We ran DFT (r2SCAN) on YPtP (space group P63/mmc, No. 194) and found that its cell volume per atom is 19.0 Å^3/atom.
We ran DFT (r2SCAN) on Ca2Ir3ZnGa4 (space group P-4m2, No. 115) and found that its cell volume per atom is 18.2 Å^3/atom.
When Ca3Fe7Si6O24 (space group P1, No. 1) is calculated with r2SCAN+U, the cell volume per atom is 10.6 Å^3/atom.
When BaBi4Cu3O12 (space group Im-3, No. 204) is calculated with DFT (r2SCAN), the cell volume per atom is 13.6 Å^3/atom.
We ran DFT (r2SCAN) on NaIn(SeO4)2 (space group C2/m, No. 12) and found that its cell volume per atom is 14.2 Å^3/atom.
When NiTi2Te4 (space group C2/m, No. 12) is calculated with DFT (r2SCAN), the cell volume per atom is 23.3 Å^3/atom.
When SrIr (space group P63/mmc) is calculated with r2SCAN+rVV10, the cell volume per atom is 32.9 Å^3/atom.
When Mg6Pd3Ga (space group Cmc21, No. 36) is calculated with DFT (r2SCAN), the cell volume per atom is 17.9 Å^3/atom.
When Rh2Zn2Ge (space group P4/mbm, No. 127) is calculated with DFT (r2SCAN), the cell volume per atom is 15.0 Å^3/atom.
When ZrSnCl6 (space group R-3, No. 148) is calculated with r2SCAN+rVV10, the cell volume per atom is 26.9 Å^3/atom.
We ran DFT (r2SCAN) on AgNbMoO6 (space group P-31c) and found that its cell volume per atom is 12.9 Å^3/atom.
When Ca2CoRhN2 (space group Pmmm, No. 47) is calculated with DFT (r2SCAN), the cell volume per atom is 15.6 Å^3/atom.
We ran DFT (r2SCAN) on Nb5In2Ga (space group I4/mcm, No. 140) and found that its cell volume per atom is 18.4 Å^3/atom.
When Fe7Si2O12 (space group C2/c, No. 15) is calculated with r2SCAN+U, the cell volume per atom is 10.3 Å^3/atom.
When C15H15F2NO3 (space group P-1, No. 2) is calculated with r2SCAN+rVV10, the cell volume per atom is 9.0 Å^3/atom.
When ScZr2ZnN (space group P4/mmm, No. 123) is calculated with DFT (r2SCAN), the cell volume per atom is 17.2 Å^3/atom.